First-principles data

Formula & Symmetry & Functional & Bulk modulus B$_0$ [GPa] \\
\hline
Al$_2$MgBaSi & Imm2, #44 & PET-OMAD-S (machine-learned potential) & 49 \\
ZrHf2S6 & P-31m & rev-vdW-DF2 & 38 \\
Zn$_4$Cu$_2$La & I4/mmm, #139 & PBEsol & 96 \\
Ga$_2$ZnBa$_8$ & C2/m, #12 & PET-MAD-S 1.6 (machine-learned potential) & 13 \\
Ni$_2$Co$_6$PtIr & Pm, #6 & PET-OMat-S (machine-learned potential) & 210 \\
TaPtNiCu & I-4m2 & SevenNet-0 (machine-learned potential) & 190 \\
ordered GaP$_{0.5}$As$_{0.5}$ & Pmc2$_1$, #26 & HSE06 & 76 \\
Hf3ZrSe5Te3 & Cm & r²SCAN+D3(BJ) & 29 \\
Pt$_3$Co & Pmmm, #47 & PBEsol & 266 \\
ordered LiGaSe$_{0.5}$S$_{1.5}$ & C2, #5 & PET-MAD-S 1.6+D3(BJ) (machine-learned potential) & 46 \\
LuScCl4Br2 & C2 & r²SCAN+D3(BJ) & 16 \\
Pd$_2$ZrO$_6$ & P-31m, #162 & SevenNet-l3i5 (machine-learned potential) & 188 \\
NbZrHf$_2$N$_4$ & P-6m2, #187 & PBEsol & 288 \\
ordered Si$_{0.5}$Sn$_{0.375}$Ge$_{0.125}$ & P-43m, #215 & LDA & 70 \\
Ti$_6$CO$_2$ & Pnnm, #58 & MACE-MPA-0 (machine-learned potential) & 206 \\
Ru$_4$SbAs$_3$S$_4$ & P1, #1 & PET-OMAD-S (machine-learned potential) & 150 \\
Rh4Ni & R-3m & MACE-MPA-0 (machine-learned potential) & 265 \\
ordered LaScHf$_{0.5}$Zr$_{0.5}$Pt$_2$ & C222, #21 & PBEsol & 116 \\
MnCu$_4$Te$_4$ & I-42m, #121 & PBEsol & 62 \\
V$_3$B$_3$C & Cmcm, #63 & PBEsol & 295 \\
Al$_4$NiRh$_2$Ru & P4mm, #99 & PBEsol & 203 \\
Cu$_3$RhCo$_2$Zr$_3$Si$_6$ & F222, #22 & MACE-MPA-0 (machine-learned potential) & 161 \\
Nb$_2$Ta$_3$Te$_4$ & Cm, #8 & PBEsol & 103 \\
InPdSr & P-62m, #189 & PET-MAD-S 1.6 (machine-learned potential) & 56 \\